crystal & functional & remark & result \\
\hline
gas-phase reaction NCCHO → NCCO + H & r²SCAN+rVV10//PBE0-D3(BJ) & not checked against measurements & ΔH_rxn at 298 K 354.1 kJ mol⁻¹ \\
the gas-phase abstraction RuOF4 + SiH3 → RuOF3 + SiH3F & CCSD(T)//ωB97X-D3(BJ) & the same calculation in ωB97M-V missed its lab check on transition metals' reaction enthalpies & heat of reaction ΔH at 298 K -339.9 kJ mol⁻¹ \\
gas-phase reaction SnCl4 + NH3 → SnCl3(NH2) + HCl & ωB97M(2)//PBE0-D3(BJ) & not checked against measurements & heat of reaction at 298 K (ΔH, negative if exothermic) 65.3 kJ mol⁻¹ \\
gas-phase reaction Zr(OiPr)4 → Zr(OH)(OiPr)3 + propene & PBE0-D3(BJ) & not checked against measurements; a structure keeps a stray imaginary mode & heat of reaction at 298 K (ΔH, negative if exothermic) 78.2 kJ mol⁻¹; ΔrS(298 K, 1 bar) 187 J/(mol K) \\